First-principles data

With RPBE ΔSCF on r2SCAN+rVV10 geometries, we obtain for a surface Ni atom (bonded to 4 Si, and to C of the adsorbate; 0.1 Å above the adsorbate-free surface's top heavy atom) beside intact adsorbed Co(CO)3(NO) on clean NiSi(010) slab (Miller indices referred to the Pnma cell with b shortest) (surface coverage 0.89 nm⁻²) (remark: its lab check passed, but had no case like this; the thin slab distorts; the surface is metastable, as it has a lower form; partly dissociated, with a bond stretched by over 18%; a bond of the surface opens) a Ni 2p3/2 relative binding energy (substrate line set to zero) of -0.44 eV.